Calculations on orthorhombic Rh2Ir (space group Cmcm) (elements: metals) with r2SCAN yield a lowest E_f (antisite pair) of 0.02 eV.
With r2SCAN, we obtain for monoclinic Pt3AlO6 (space group P21/m) (elements: metals) a lowest E_f (antisite pair) of 0.02 eV.